formula	symmetry	system	method	computed band gap [eV]	expt.
LiN2OYZr	R3m	-	HSE06	3.10	-
C2Ga2Mo3	P-6m2	without spin polarization	r2SCAN	0.00	-
Ru3Se5F2	Pca21	-	r²SCAN+rVV10	0.00	-
Bi3CaMg5	P312	-	r2SCAN	0.00	-
Al2O3 (alumina)	Cmc21	-	DD-r²SCANH	8.62	Al2O3 (α (corundum), R-3c): band gap = 9.0 eV (approximate value)
Co7Pt6	R-3m	-	r2SCAN	0.00	-
CuTi2SbO6	P-1	-	r²SCAN+rVV10	0.00	-
GeSi2Te5	P21/c	-	HSE06+D3	0.96	-